How well do first-principles methods describe MgSiO3 post-perovskite (Cmcm)?

### Bulk modulus
| source | value | notes |
|---|---|---|
| lab | 248 GPa | post-perovskite, zero-pressure value from equation-of-state fit to high-pressure data, laser-heated diamond anvil cell |
| lab | 205.4 GPa | post-perovskite, zero-pressure value from equation-of-state fit to high-pressure data, laser-heated diamond anvil cell |
| r²SCAN | 225 GPa | calculated |
| SevenNet-0 (machine-learned potential) | 121 GPa | calculated |
| PET-OMAD-S (machine-learned potential) | 210.5 GPa | calculated |
| rigid-ion Morse (force field) | 215.9 GPa | calculated |
| GGA-PBEsol | 213.4 GPa | calculated |